Within r²SCAN, amorphous Ta$_{75}$Si$_{25}$ with one added Ta atom (initial guess: largest voids, structure relaxed, mean across sites) (remark: not checked against measurements; a learned potential made the glass) is found to have a solution energy with respect to elemental bulk Ta of 1.50 eV.
Within optB88-vdW//rev-vdW-DF2, the surface dissociation step CH$_{3}$CCH$_{2}$* + * → CH$_{2}$CCH$_{2}$* + H* on Al/Rh-terminated RhAl(110) (remark: the same calculation in rev-vdW-DF2 missed its lab check) is found to have an activation barrier relative to the adsorbed reactant of 0.44 eV.
One Xe atom in a-SiCN:H with 39 at.% H (modeled as Si$_{36}$N$_{22}$C$_{28}$H$_{54}$) (one cell's bottleneck, ring composition 12 Si, 5 C, 7 N, center 1.47 Å from the nearest unperturbed host atom, shortest guest–host distance 2.54 Å (Xe–H)) was studied in r2SCAN+rVV10 (remark: the glass is a bond-switching model), where its hopping distance for the barrier crossing equals 7.5 Å, its net displacement of the most displaced host atom in the barrier-crossing event equals 0.6 Å, its migration energy E$_{m}$ for that individual jump from its shallower side, computed with coarser settings equals 2.93 eV and its energy barrier for that single jump from its lower-energy side at coarser settings equals 3.51 eV.
Within one-shot HSE06 on r2SCAN+rVV10 orbitals and geometries, a vacuum-separated Hf$_{0.5}$Zr$_{0.5}$O$_{2}$ (011) slab containing 8 cation layers and constructed from the monoclinic structure (space group P21/c) (ordered in alternate Hf and Zr planes, both in-plane lattice constants strained by -1.5%, zero adsorbate coverage) (remark: not checked against measurements; the k-mesh can miss a band edge) is found to have a χ (from bulk CBM, face with higher E$_{vac}$) of 2.49 eV and an electron affinity from the bulk CBM at the surface with the lower vacuum level of 2.37 eV.
Within r2SCAN+rVV10//rev-vdW-DF2, the surface dissociation step SiH$_{2}$F* + * → SiHF* + H* on Co/Si-terminated CoSi(100) (remark: not checked against measurements; the slab's lower magnetic state isn't used) is found to have a ΔE$_{r}$ (each adsorbed species calculated separately) of 0.21 eV.
C on O's site in α-Ga2O3 (R-3c) was studied in r²SCAN, where its shortest C–O separation, defect charge +4 equals 1.32 Å, its C dopant offset from the lattice site at q = +4 equals 1.45 Å, its shortest C–O separation, defect charge +2 equals 1.48 Å, its C dopant offset from the lattice site at q = +2 equals 1.19 Å, its shortest C–Ga separation, defect charge -1 equals 1.92 Å and its C dopant offset from the lattice site at q = -1 equals 0.01 Å.
A surface Hf atom (bonded to 5 F, and to F of the adsorbate; 0.1 Å above the adsorbate-free surface's top heavy atom) beside reacted F2 (split into 2 × F (on Hf)) on fluorinated m-HfO$_{2}$(-111) at a coverage of 18.3 F atoms nm⁻² (areal coverage of 0.76 per square nanometer) was studied in HSE06 ΔSCF on r2SCAN+rVV10 geometries (remark: its lab check passed, but had no case like this; the surface is metastable, as it has a lower form; its calibration, in a metal, may not carry over; other products may be lower; less sure for a transition metal in a compound), where its binding energy E$_{b}$ of the hafnium 4f7/2 level with respect to the vacuum level of the surface without adsorbates (calibrated to one measured line) equals 26.09 eV.
Within optB88-vdW//r2SCAN+rVV10, N,N-dimethylaniline adsorbed on clean (110) surface of molybdenum (slab cell with a surface area of 1.12 nm²) (remark: not checked against measurements) is found to have a molecular adsorption energy (negative if bound) of -3.03 eV.